First-principles data

compound  space group  system  theory  remark  result
Au1 Rh3 Zn4  Pmmm, No. 47  -  r²SCAN  -  hyperbolic bandwidth 0.00 eV
O8 Sr6 Ti1  Fm-3m, No. 225  Nb_Ti center, under the most favorable growth conditions for the defect  r2SCAN with HSE06 band edges  further charges may be stable  formation energy at the VBM for charge state +1 -4.56 eV